Computed values

r2SCAN meta-GGA run on amorphous InGaZnO4, O atom (bonded to 1 Ga and 3 Zn; 2.26 Å from the defect) at an O vacancy holding two H (charge +2; as one H on metal and a hydroxyl; the missing O was bonded to 3 In and 1 Zn; nearest metals In at 2.0 Å, In at 2.3 Å, In at 2.4 Å, Zn at 2.4 Å and Zn at 3.0 Å) (remark: not checked against measurements; a learned potential made the glass; without the cell's charged background, about 0.2 eV higher per unit of positive charge; with the core hole its sign may differ) finished: initial-state O 1s binding-energy shift (relative to its element's mean in the defect-free film) = 0.59 eV, initial-state O 1s binding-energy shift (relative to the same atom without the defect) = 0.25 eV